Simulation summary

Hf2Si (dihafnium silicide) (space group I4/mcm) | PBEsol + SOC | phonon energy at 50% accumulation of the 77 K electrical resistivity 14 meV
ZrTiN2 (space group P4/mmm) | r2SCAN | phonon energy at 50% accumulation of the 77 K electrical resistivity 15 meV
ScIr2In (space group P4/mmm) | r2SCAN | phonon energy at 50% accumulation of the 77 K electrical resistivity 12 meV
B20 PtGa | PBEsol + SOC | phonon energy at 50% accumulation of the 77 K electrical resistivity 9.7 meV
Nb4CoP (space group P4/mcc) | r2SCAN | phonon energy at 50% accumulation of the 77 K electrical resistivity 18 meV
Nb15Ru (space group Pm-3m) | r2SCAN | phonon energy at 50% accumulation of the 77 K electrical resistivity 16 meV
TiNbP (space group Pnma) | r2SCAN | phonon energy at 50% accumulation of the 77 K electrical resistivity 20 meV
Heusler Pd2HfIn | r2SCAN | phonon energy at 50% accumulation of the 77 K electrical resistivity 6.1 meV
Er4Ni2InGe4 (space group C2/m) | r2SCAN | phonon energy at 50% accumulation of the 77 K electrical resistivity 12 meV
Zr2Pd2CuAgIn2 (space group P-4m2) | r2SCAN | phonon energy at 50% accumulation of the 77 K electrical resistivity 8.0 meV
CaCu5 (space group P6/mmm) | r2SCAN | phonon energy at 50% accumulation of the 77 K electrical resistivity 14 meV
B2 ScRu (space group Pm-3m) | r2SCAN | phonon energy at 50% accumulation of the 77 K electrical resistivity 16 meV
CaPtIn2 (space group Cmcm) | PBEsol + SOC | phonon energy at 50% accumulation of the 77 K electrical resistivity 10 meV
ordered HfAs0.5P0.5 (space group P6_3/mmc) | r2SCAN | phonon energy at 50% accumulation of the 77 K electrical resistivity 13 meV
HfMoAs (space group P-62m) | r2SCAN | phonon energy at 50% accumulation of the 77 K electrical resistivity 15 meV
ScZnSn (space group P63/mmc) | PBEsol + SOC | phonon energy at 50% accumulation of the 77 K electrical resistivity 11 meV
Ca2Pd2Ag (space group Immm) | r2SCAN | phonon energy at 50% accumulation of the 77 K electrical resistivity 8.6 meV
Ni2HfGa (space group Fm-3m) | PBEsol + SOC | phonon energy at 50% accumulation of the 77 K electrical resistivity 6.5 meV
cubic Laves phase TiCr2 | r2SCAN | phonon energy at 50% accumulation of the 77 K electrical resistivity 26 meV
Ni2Zn3Ge (space group Fd-3m) | r2SCAN | phonon energy at 50% accumulation of the 77 K electrical resistivity 13 meV
ScHfB4 (space group P6/mmm) | PBEsol + SOC | phonon energy at 50% accumulation of the 77 K electrical resistivity 21 meV
3R-calcium digermanide | r2SCAN | phonon energy at 50% accumulation of the 77 K electrical resistivity 13 meV
CaBi2 (space group Cmcm) | PBEsol + SOC | phonon energy at 50% accumulation of the 77 K electrical resistivity 7.3 meV
CaMg2Rh (space group Pnma) | r2SCAN | phonon energy at 50% accumulation of the 77 K electrical resistivity 11 meV
Li2CdSn (space group Fm-3m) | PBEsol + SOC | phonon energy at 50% accumulation of the 77 K electrical resistivity 6.0 meV
MoCoB (space group Pnma) | r2SCAN | phonon energy at 50% accumulation of the 77 K electrical resistivity 23 meV
Sc3As2Te (space group I4/mmm) | r2SCAN | phonon energy at 50% accumulation of the 77 K electrical resistivity 17 meV
TiW7 (space group P4/mmm) | r2SCAN | phonon energy at 50% accumulation of the 77 K electrical resistivity 20 meV
TbCoSi2 (space group Cmcm) | r2SCAN | phonon energy at 50% accumulation of the 77 K electrical resistivity 13 meV
Li2AgSn2 (space group I4_1/amd) | PBEsol + SOC | phonon energy at 50% accumulation of the 77 K electrical resistivity 8.0 meV
SrCu2Ga (space group R-3m) | r2SCAN | phonon energy at 50% accumulation of the 77 K electrical resistivity 8.3 meV
HfZr2N (space group Cmc2_1) | PBEsol + SOC | phonon energy at 50% accumulation of the 77 K electrical resistivity 16 meV